Computed values

Formula  Space group  Case  Functional  Result
monoclinic Mg2Pb5S7  C2/m  -  GW (G₀W₀@r2SCAN)  computed width of the largest electronic gap close to E_F 0.561 eV; computed highest occupied to lowest unoccupied eigenvalue gap 0.561 eV
calcium titanate-type MgAl2O4  -  W_Mg, 1 out of 6  B1WC  computed width of the largest electronic gap close to E_F 3.880 eV; computed highest occupied to lowest unoccupied eigenvalue gap 1.840 eV; net spin magnetic moment per cell 2 μB; largest atomic spin magnetic moment 1.439 μB